First-principles data

TcOsO6 (No. 123), under 8 GPa
functional: GGA-PBEsol
remark: doubtful
first-shell Os bond distance (max.): 1.840 Å

OsSbS (No. 14), +4.5% [100] uniaxial strain
functional: GGA-PBEsol
first-shell Os bond distance (max.): 2.816 Å
strain averaged over the two transverse directions: -0.968 %